| crystal | space group | method | remark | energy of mixing from NaLuO2 and NaLuS2 in the I41/amd structure [meV/atom] |
|---|---|---|---|---|
| Na2Lu2S3O | C2 | optB88-vdW | doubtful: it includes the strain energy of another functional's geometry | 124.4 |